Crystal  Symmetry  Method  Result
Fe10Li9S8Se12Zn  I-4  r2SCAN+rVV10  crystal density 3.70 g/cm³; E_hull (compound itself excluded from the hull) 17 meV per atom; cohesive energy Ec 3.87 eV atom⁻¹; N(EF) 0.27 per eV per atom
AlMnO5Zr  P-1  r2SCAN+U  crystal density 4.65 g/cm³; E_hull (compound itself excluded from the hull) 36 meV per atom
CuO2Pd  I41/amd  r2SCAN+U  crystal density 7.18 g/cm³
Cu2V3W5  P-1  DFT-r2SCAN  crystal density 13.91 g/cm³; E_hull (compound itself excluded from the hull) 24 meV per atom; cohesive energy Ec 6.22 eV atom⁻¹; N(EF) 0.46 per eV per atom